With RPBE//r2SCAN+rVV10, we obtain for the reaction H2O(g) → OH* + H* (dissociative adsorption) at facing atoms of two dimer rows (bare Si and bare Si) on clean silicon (001) surface with the 2×1 reconstruction (calculated in a cell of 2.36 square nanometers) (remark: not checked against measurements; a state with two lone dangling bonds may have a lower, spin-polarized form) an energy of reaction from isolated reactants to product of -1.73 eV.

Calculations on the reaction Si-OH + HBr → Si-Br + H2O of one molecule with one Si-OH bond in SiO₂ (amorphous, Si:OH = 6:1, model formula Si₃₆O₇₅H₆) (local geometry of one 1.61 Å bond selected for an energetically low transition state: target Si linked to 4 O, outgoing O to 1 H and 1 Si at 125° relative to the reacting bond) with r2SCAN+rVV10 (remark: this method missed its lab check on reaction energies; the glass is a bond-switching model) yield a ΔE_rxn (vs. free molecule + empty glass, by-product removed to the gas phase, negative = favourable) of 0.57 eV.

Calculations on the reaction Zn-O + H2 → Zn-H + H-O of one molecule with one Zn-O bond in Zn₂SiO₄ (amorphous) (attack at Zn in 5-fold O coordination, breaking a typical 2.07 Å bond to O, which has 1 Si and 3 Zn nearest neighbors and bond angles of 96°, 117° and 121° with that bond) with PBE0-D3(BJ) on r2SCAN+rVV10 geometries (remark: the same calculation in r2SCAN+rVV10 missed its lab check on reaction energies; a learned potential made the glass; other bonds change too; the search is unsure in glasses with a metal; reducing the cations instead may be far more favourable) yield an E(product) − E(empty glass) − E(free molecule) of 1.42 eV.

With r2SCAN+rVV10//rev-vdW-DF2, we obtain for the reaction SiF2I* → SiFI* + F* on Mo/Si-terminated tetragonal MoSi2(110) (remark: not checked against measurements) a surface reaction energy ΔE, each adsorbate in its own cell of 0.99 eV.

Calculations on the reaction CH3CH2I* → CH2CH2I* + H* on Ru(0001) precovered with 9.8 O per nm² (1.02 nm² cell) with rev-vdW-DF2 (remark: not checked against measurements) yield a surface reaction energy ΔE, each adsorbate in its own cell of 0.68 eV.

With RPBE//r2SCAN+rVV10, we obtain for the etch step *Ga + *NH2 + HBr(g) → *Ga-Br + NH3(g) (HBr turning NH2 into NH3; once the site has reacted with 2 HBr) on unpassivated GaN(101̄0) surface (computational cell spanning 0.99 nm² in the surface plane) (remark: not checked against measurements) an overall reaction energy (isolated reactants to isolated products) of 0.36 eV.

Calculations on the reaction Ni(tmeda)(CH3)Cl* → Ni(tmeda)Cl* + CH3* on Ni(111) (tmeda: tetramethylethylenediamine) with RPBE//rev-vdW-DF2 (remark: this method puts whole depositions too far uphill) yield a surface reaction energy ΔE, each adsorbate in its own cell of -0.95 eV.

Calculations on SiH₂I₂* dissociation into SiHI₂* and H* on Si-terminated CoSi₂(111) with 9.0 preadsorbed Cl atoms per nm² (1.12 nm² of surface per periodic cell) with RPBE//rev-vdW-DF2 (remark: not checked against measurements; the surface itself rearranges; may include a further rebuilding of the surface) yield a surface reaction energy ΔE, each adsorbate in its own cell of 2.91 eV.

Calculations on the reaction Al(CH3CH(CH2)CH3)I* → AlI* + CH3CH(CH2)CH3* on Al/Cu-terminated η2-CuAl(001) (axes b < c < a) with r2SCAN+rVV10//rev-vdW-DF2 (remark: this method puts whole depositions too far uphill) yield a surface reaction energy ΔE, each adsorbate in its own cell of -0.08 eV.

With RPBE//rev-vdW-DF2, we obtain for the reaction SiCH3* → CH3* + Si* on Sc/Si-terminated ScSi(010) (axes c < a < b) (remark: not checked against measurements) a surface reaction energy ΔE, each adsorbate in its own cell of -0.45 eV.

Calculations on the elementary step Ni(cyclo[C(CHCH₃)CHCHCHCH])* → Ni* + cyclo[C(CHCH₃)CHCHCHCH]* over NiAl(100) with Al termination with rev-vdW-DF2 (remark: this method puts whole depositions too far uphill) yield a surface reaction energy ΔE, each adsorbate in its own cell of -0.07 eV.

Calculations on CH₃CH₂OH(ads) → CH₃CHOH(ads) + H(ads) on Me-amd-precovered (2.5 nm⁻²) Ir(111) (1.61 nm² cell, Me-amd: N,N'-dimethylacetamidinate) with r2SCAN+rVV10//rev-vdW-DF2 (remark: not checked against measurements) yield a surface reaction energy ΔE, each adsorbate in its own cell of -0.16 eV.

With ωB97M-V//r2SCAN+rVV10, we obtain for the ligand transfer F* + SOCl2 → Cl* + SOFCl, which hands Cl to a top Mg atom (originally bonded to 5 F) on MgF₂(110) (simulation cell with a 1.58 nm² cross-section parallel to the surface) (remark: not checked against measurements; the product has a lower form) an overall reaction energy, separated reactants to separated products of 0.96 eV and a product desorption energy of 1.10 eV.

With rev-vdW-DF2, we obtain for the reaction SiH3CH3* → SiH2CH3* + H* on Si-terminated IrSi(011) (axes b < a < c) precovered with 8.9 CH3 per nm² (1.57 nm² of surface per periodic cell) (remark: not checked against measurements; the layer rearranges into a lower form than its reference; the layer has a lower arrangement that the search missed) a surface reaction energy ΔE, each adsorbate in its own cell of -0.91 eV.

Calculations on Ru(cyclo[CCHCHCHCH])* dissociation on Al/Ru-terminated RuAl(110) (yielding Ru* + cyclo[CCHCHCHCH]*) with r2SCAN+rVV10//rev-vdW-DF2 (remark: this method puts whole depositions too far uphill; an adsorbate's ring lies on the surface, and has nearly left its metal; the slab's lower magnetic state isn't used) yield a surface reaction energy ΔE, each adsorbate in its own cell of 0.90 eV.

Calculations on the reaction Al(C2H5)(CH3O)* → Al(C2H5)* + CH3O* on Al-terminated D023-ZrAl3(110) with r2SCAN+rVV10//rev-vdW-DF2 (remark: this method puts whole depositions too far uphill) yield a surface reaction energy ΔE, each adsorbate in its own cell of 0.05 eV.